Calculated properties

HfPd2Se6 [C2/m] was studied in rVV10, where its density of states within about 0.2 eV of the Fermi level equals 0.211 states/eV per atom.
Within r2SCAN meta-GGA, Hg2ZnSeTe2 [P3m1] (at 2 GPa) is found to have a volume of 30 Å³/atom.
Within MACE-MPA-0 (machine-learned potential), Pd2Au3In3 [P-62m, No. 189] is found to have a volume of 19 Å³/atom.
ordered Hf2Fe2CoRhAl0.5In1.5 [Fmm2, No. 42] was studied in HSE12s (remark: doubtful), where its calculated band gap equals 0.9 eV.
Within r2SCAN meta-GGA, TaMoSi [P-62m, No. 189] is found to have a volume of 15 Å³/atom.
Within SOGGA, SrGeH6 [R-3m] (remark: doubtful: the gap is so narrow that the bands may be inverted) is found to have a mean electron effective mass of 0.26 m_e.
Within DFT (PBEsol), Ca2GdIn9 [I4/mmm, No. 139] is found to have a net magnetic moment of 0.6 μB/atom.
NiRhF6 [R-3] (on the lattice of GeRhF6) was studied in DFT (PBEsol), where its net magnetic moment equals 0.4 μB/atom.